Calculated properties

According to LDA, orthorhombic manganese cobalt iridium germanide (Mn3Co2IrGe6) (#65) (remark: doubtful: it includes the strain energy of another functional's geometry) has a ΔE_mix vs. P6/mmm MnCoGe2 and P6/mmm MnIrGe2 of -15.09 meV per atom.